r2SCAN gives Li3CeTh2Se6 in C2/m a net magnetic moment of 0.0 μB/atom. r2SCAN predicts that Li8YO6 in R-3 has a net magnetic moment of 0.1 μB/atom. r2SCAN+rVV10 predicts that Na2PuSnSe4 in P2/m has a net magnetic moment of 0.0 μB/atom. r2SCAN gives LaCoSi in P2_1/c a net magnetic moment of 0.0 μB/atom. r2SCAN+U+rVV10 predicts that ordered K0.5Li0.5FeBr4 in P-3 has a net magnetic moment of 0.0 μB/atom. r2SCAN predicts that Ag5Br5F2 in C2/m has a net magnetic moment of 0.0 μB/atom. r2SCAN+rVV10 predicts that AlCrS3 in Cmc21 has a net magnetic moment of 0.6 μB/atom. r2SCAN+rVV10 predicts that Fr2CoMnS4 in Fddd has a net magnetic moment of 0.0 μB/atom. r2SCAN gives Fe5ZnAl6 in Cmmm a net magnetic moment of 0.3 μB/atom. r2SCAN+U gives NiMnIO6 in C2/c a net magnetic moment of 0.7 μB/atom. r2SCAN gives ScZr2Ge2 in P4/mbm a net magnetic moment of 0.2 μB/atom. r2SCAN predicts that Sc2MoAl3 in R-3m has a net magnetic moment of 0.0 μB/atom. r2SCAN+U+rVV10 predicts that Mn4SiO4(TeO3)Br2 in P21/m has a net magnetic moment of 0.0 μB/atom. r2SCAN gives YFe4B2 in Cmmm a net magnetic moment of 1.2 μB/atom. r2SCAN+U gives CuCo2Fe3(PO4)6 in P1 a net magnetic moment of 0.1 μB/atom. r2SCAN+rVV10 predicts that CeYSbI2 in P3m1 has a net magnetic moment of 0.0 μB/atom. r2SCAN+U+rVV10 gives CuAs2F8 in C2/m a net magnetic moment of 0.0 μB/atom. r2SCAN predicts that Y2TiCo16 in R3m has a net magnetic moment of 1.3 μB/atom. r2SCAN gives YFe2In in Pmma a net magnetic moment of 1.1 μB/atom. r2SCAN+U predicts that Na2CaCoCl6 in R3 has a net magnetic moment of 0.3 μB/atom. r2SCAN+rVV10 gives Na3MnSn3Se8 in R-3m a net magnetic moment of 0.0 μB/atom. r2SCAN+rVV10 predicts that Ba4Pd in P2/m has a net magnetic moment of 0.1 μB/atom. r2SCAN gives TiNbAs2 in P-3m1 a net magnetic moment of 0.0 μB/atom. r2SCAN+rVV10 gives CrSe2 in P6_3/mmc a net magnetic moment of 0.0 μB/atom. r2SCAN gives Sc2ZrCo in Imm2 a net magnetic moment of 0.0 μB/atom. r2SCAN gives MgRhTeO6 in P-31c a net magnetic moment of 0.1 μB/atom. r2SCAN predicts that BaLaCo4P4 in P4/mmm has a net magnetic moment of 0.0 μB/atom. r2SCAN predicts that TiTa6C3S6 in C2/m has a net magnetic moment of 0.1 μB/atom. r2SCAN+U predicts that NiTiWO6 in P-31c has a net magnetic moment of 0.0 μB/atom. r2SCAN predicts that MnFe6Ge6 in Immm has a net magnetic moment of 1.3 μB/atom. r2SCAN gives LiCuF5 in C2/c a net magnetic moment of 0.0 μB/atom. r2SCAN gives KCu2H3P2O8F2 in C2/m a net magnetic moment of 0.0 μB/atom.